{"compound": "aqueous cleavage of the Si-Si bond of SiF2-Si on an edge of a ten-atom silicon cage capped with H, as on a (100) face (a cluster model of silicon), by HF with H3O⁺", "system": "3 additional explicit water molecules, 1 M preassociated etchant, associative pathway", "method": "r2SCAN-D4/SMD//B3LYP-D4", "remark": "this method missed its lab check; the change with temperature is unreliable; B3LYP-D4 and ωB97M-V disagree, so the saddle may be misplaced", "log10 of the Eyring rate constant per bond (s⁻¹) at 80 °C and 1 M preassociated etchant": -3.5}